Q: What does r²SCAN give for rhombohedral Fe3MnW2 (space group R-3m)?
A: The worst-axis ρ0λ is 43.3 ×10⁻¹⁶ Ω m².

Q: What does r²SCAN give for monoclinic Pd4ZrHf2P4 (space group Pm)?
A: The DOS(EF) is 0.097 per eV per atom.

Q: What does HSE06 give for hexagonal Mo6BaTe3S3 (space group P-6)?
A: The calculated minimum direct band gap is 0.16 eV, the calculated fundamental gap including spin–orbit effects is 0.11 eV and the calculated min. direct gap (incl. SOC) is 0.16 eV.

Q: What does r²SCAN give for tetragonal Sn3Rh4YSr2 (space group P-4m2)?
A: The unscreened Drude ħω_p is 2.85 eV, the smallest eigenvalue of the unscreened plasma frequency tensor is 2.16 eV, the position of the lowest plasmon resonance is 12.85 eV, the opaque-surface solar absorptance α_sol is 47 %, the visible transmittance T_vis at a film thickness of 10 nm is 28 % and the hyperbolic window width is 0.00 eV.

Task: estimate the r²SCAN result for orthorhombic Au5Pt (space group Cmmm).
Answer: avg. Bader vol. (Pt) 17.3 Å3 and avg. Bader vol. (Au) 17.1 Å3

Q: What does r2SCAN+rVV10 shifted to the HSE06 gap give for triclinic C10H8CuN2O6PV (space group P-1)?
A: The long-wavelength index of refraction is 1.82, the high-frequency dielectric constant ε∞ is 3.32, the refractive index at a wavelength of 589 nm is 1.87, the long-wavelength Δn is 0.339, the Δn at 589 nm is 0.381 and the Abbe number is 24.

Q: What does r2SCAN+U give for monoclinic Fe3MnCa4O10 (space group P2_1/c)?
A: The conduction-band effective mass along a is 0.42 mₑ and the electron effective mass along [010] is 0.51 mₑ.

Q: What does r²SCAN give for monoclinic RhCa2Ge2 (space group C2/m)?
A: The ε″ (interband, 3 eV) is 11 and the ε″ (interband, 5 eV) is 6.3.

Task: estimate the r²SCAN result for AgTe2F11 (space group Ima2).
Answer: r²SCAN bandgap excluding SOC 1.56 eV

Task: estimate the r²SCAN result for tetragonal Al5Pd4Rh (space group P4/mmm).
Answer: σ_abs/V for a small spherical nanoparticle in water at λ = 400–700 nm 32 μm²/μm³ and σ_abs/V for a small spherical nanoparticle in water at λ = 700–1350 nm 2.8 μm²/μm³

Task: estimate the r2SCAN+SOC result for cubic Ra3AsBr3 (space group Pm-3m).
Answer: valence-band ΔSO 0.008 eV, spin-splitting energy ΔE (VB) 0.00 meV, valence-band spin-splitting coefficient α 0.00 eV Å, conduction-band spin splitting Δc 0.00 meV and spin-splitting parameter α of the conduction band 0.00 eV Å

Q: What does r²SCAN give for tetragonal Ni2FeTa (space group P4/mmm)?
A: The Js is 0.22 T and the spin polarization of the density of states at the Fermi level is -92 %.

Task: estimate the r2SCAN+rVV10 result for trigonal SrRbSbCl6 (space group P312).
Answer: ΔE(VB1–VB2) 1.22 eV

Task: estimate the r²SCAN result for monoclinic Mo3K2O10 (space group C2/c).
Answer: avg. Bader vol. (K) 20.1 Å3, avg. Bader vol. (Mo) 10.0 Å3 and avg. Bader vol. (O) 17.1 Å3

Q: What does r²SCAN give for rhombohedral Al5Ga2 (space group R-3m)?
A: The σ_abs/V for a small spherical nanoparticle in water at λ = 400–700 nm is 0.76 μm²/μm³ and the σ_abs/V for a small spherical nanoparticle in water at λ = 700–1350 nm is 0.20 μm²/μm³.

Q: What does r²SCAN give for orthorhombic Rh4YSi2 (space group Pnma)?
A: The average net Bader charge per Y atom is 1.75 e, the average net Bader charge per Rh atom is -0.78 e and the average net Bader charge per Si atom is 0.69 e.

Q: What does r2SCAN+U give for monoclinic Mo2ScBa3O9 (space group Cm)?
A: The average electron effective mass is 6.10 mₑ.

Q: What does r2SCAN+rVV10 give for orthorhombic TlRbCl2F2 (space group Cmcm)?
A: The density-of-states mass of conduction electrons is 0.64 mₑ, the electron effective density of states (Nc) at 300 K is 1.3e+19 cm^-3, the energy separation to the next conduction band is 0.89 eV, the effective mass (holes) is 2.3 mₑ, the valence-band density-of-states effective mass is 4.7 mₑ and the effective density of states for holes at T = 300 K is 2.5e+20 cm^-3.

Task: estimate the r2SCAN+U+rVV10 result for MnAlCl5 (space group C2/c).
Answer: average electron effective mass 1.70 mₑ

Task: estimate the r2SCAN+rVV10 result for monoclinic Ca3Na2Cl8 (space group C2/m).
Answer: C11 24.4 GPa, C12 12.2 GPa, C13 16.9 GPa, C22 41.3 GPa, C23 18.2 GPa and C33 40.5 GPa

Task: estimate the r²SCAN result for tetragonal Rh2LaSbP (space group P4/nmm).
Answer: DOS at EF with SOC 0.44 per eV per atom

Task: estimate the r2SCAN+rVV10 result for orthorhombic LiRbTeS3 (space group Cmcm).
Answer: density-of-states mass of conduction electrons 1.3 mₑ, electron effective density of states (Nc) at 300 K 3.8e+19 cm^-3, energy separation to the next conduction band 2.33 eV, effective mass (holes) 0.24 mₑ, valence-band density-of-states effective mass 0.53 mₑ and effective density of states for holes at T = 300 K 9.6e+18 cm^-3

Q: What does r²SCAN give for Sr3Au2In7 (space group R-3m)?
A: The DOS(EF) is 0.41 per eV per atom.

Task: estimate the r²SCAN result for orthorhombic SnZr2Y (space group Cmcm).
Answer: color coordinate L* 78, colour parameter a* -4, color parameter b* 4 and C*ab 5

Task: estimate the r2SCAN+U result for rhombohedral Be2CeRbCl8 (space group R-3).
Answer: net magnetic moment μ 0.1 Bohr magnetons per atom

Q: What does r2SCAN+U give for monoclinic MgNi2Se2O6Cl2 (space group C2/m)?
A: The density-of-states mass of conduction electrons is 9.8 mₑ, the electron effective density of states (Nc) at 300 K is 7.7e+20 cm^-3, the energy separation to the next conduction band of the same spin is 0.06 eV, the effective mass (holes) is 3.6 mₑ, the valence-band density-of-states effective mass is 5.7 mₑ and the effective density of states for holes at T = 300 K is 3.4e+20 cm^-3.

Task: estimate the HSE06 result for tetragonal MnK4S4 (space group P4_2/nmc).
Answer: calculated band-gap energy 0.6 eV

Task: estimate the r²SCAN result for tetragonal RuNi3Y4Si4 (space group P-4m2).
Answer: Si 3p PDOS per atom integrated over occupied states 3.1 and band center ε_3p − EF of occupied Si states -3.25 eV

Q: What does r2SCAN+U+rVV10 give for monoclinic MoOI2 (space group C2/m)?
A: The nearest-neighbour bond length d(Mo–O) is 1.92 Å and the nearest-neighbour bond length d(Mo–I) is 2.83 Å.

Q: What does r²SCAN give for tetragonal CoHfBC (space group P4/nmm)?
A: The C11 is 424 GPa, the C12 is 181 GPa, the C13 is 152 GPa, the C33 is 451 GPa, the C44 is 114 GPa and the C66 is 200 GPa.

Task: estimate the r²SCAN result for Fe4CoAl (space group P4/mmm).
Answer: Co atomic magnetic moment μ(Co) 1.95 μ_B and Al atomic magnetic moment μ(Al) -0.11 μ_B

Q: What does r2SCAN+U shifted to the HSE06 gap give for orthorhombic MnCa2O4 (space group Cmce)?
A: The refractive index na at 589 nm is 2.31, the nb(589 nm) is 2.34 and the RI at 589 nm (along c) is 2.34.